When the NaCdAs(001) surface [Pnma] (4.0 Å thick film) is calculated with DFT (PBEsol), the E_vac − E_CBM is 2.6 eV. When neutral V_La in a sheet of LaHI2 (calculated in a cell of 64 atoms) is calculated with r2SCAN meta-GGA, the E_vac − E_CBM is 5.5 eV. When the Y2Sc2AlN5(100) surface [C2/m] (14.1 Å thick film) is calculated with r2SCAN meta-GGA, the E_vac − E_CBM is 2.8 eV. When the Fr2KAlCl6(110) surface [Fm-3m] (15.0 Å thick film) is calculated with r2SCAN meta-GGA, the E_vac − E_CBM is 1.7 eV. We ran rSCAN on a nanosheet of alpha-magnesium dichloride (number of layers: 1) and found that its E_vac − E_CBM is 1.7 eV. We ran r2SCAN meta-GGA on the (100) surface of Sr2CdSb2 [Cmc21] (7.1 Å film) and found that its E_vac − E_CBM is 3.3 eV. We ran rVV10 on a nanosheet of diphosphorus trisulfide (P2S3) [Pmn21] (number of layers: 1) and found that its E_vac − E_CBM is 3.8 eV. We ran r²SCAN+rVV10 on the SrPS4(001) surface [P-1] (14.9 Å thick film) and found that its E_vac − E_CBM is 3.6 eV. We ran r2SCAN meta-GGA on the Cd4SnSe5(100) surface [I4/mmm] (4.0 Å thick film) and found that its E_vac − E_CBM is 3.9 eV. We ran HSE06 hybrid DFT on the (11-20) surface of ZrTa2SiC4 [P3m1] (6.7 Å film) (remark: doubtful: this k-mesh is coarse for a metal) and found that its E_vac − E_CBM is 3.3 eV. We ran DFT (PBEsol) on the ordered Ga0.5Al0.5As0.5Sb0.5(100) surface [Pmm2] (10.5 Å thick film) and found that its E_vac − E_CBM is 4.4 eV. We ran r2SCAN meta-GGA on the ordered LiTe0.5S1.5(010) surface [P21/c] (17.0 Å thick film) and found that its E_vac − E_CBM is 5.6 eV. When a sheet of Ge4SSe3 [P21/m] (2 layers) is calculated with sX-LDA, the E_vac − E_CBM is 3.7 eV. When the (0001) facet of beryllia (BeO) [P63/m] (6.9 Å thick film) is calculated with DFT (PBEsol), the E_vac − E_CBM is 1.6 eV. As measured, BeO (P63mc) has an electron affinity of 1.5 eV. When Sn_Si in a sheet of silicon ditelluride (SiTe2) (substituted fraction x = 1/8) is calculated with r2SCAN meta-GGA (remark: doubtful), the E_vac − E_CBM is 3.9 eV. When the Ba4SbTe2Br(100) surface [I4/mmm] (13.8 Å thick film) is calculated with HISS, the E_vac − E_CBM is 2.3 eV. When the (11-20) facet of cesium nickel tribromide (CsNiBr3) [P63/mmc] (14.8 Å thick film) is calculated with DFT (PBEsol), the E_vac − E_CBM is 4.7 eV. We ran SOGGA on a slab model of the (110) surface of distrontium divanadate (Sr2V2O7) (thickness: approx. 12 Å, indexing: ordered cell) and found that its E_vac − E_CBM is 2.7 eV. When a nanosheet of ordered GaTe0.5Se0.5 is calculated with vdW-DF3-opt2, the E_vac − E_CBM is 4.2 eV. We ran TASK on a sheet of PbZnTe2 [P3m1] (2 layers) (remark: doubtful) and found that its E_vac − E_CBM is 3.7 eV. When the Rb2NiH4(100) surface [I4/mmm] (14.6 Å thick film) is calculated with DFT-LDA, the E_vac − E_CBM is 2.4 eV. When the (11-20) facet of rubidium hexafluorobismuthate (RbBiF6) [R-3] (3.9 Å thick film) is calculated with TM, the E_vac − E_CBM is 5.8 eV. When a (100) film of AgAlO2 (about 11 Å thick) is calculated with MS0, the E_vac − E_CBM is 4.6 eV. When the ordered Ga0.75Al0.25P0.75As0.25(100) surface [Pmm2] (9.7 Å thick film) is calculated with HSE06 hybrid DFT, the E_vac − E_CBM is 4.3 eV.